Calculated properties

cubic GaAl3P4 (space group P-43m), Pd replacing Ga (PdGa), an ordered alloy
functional: HSE06
distance from the Pd atom to its nearest neighbour, P (charge +1): 2.33 Å
displacement of the Pd atom from the lattice site (charge +1): 0.20 Å
distance from the Pd atom to its nearest neighbour, P (charge -1): 2.37 Å
displacement of the Pd atom from the lattice site (charge -1): 0.14 Å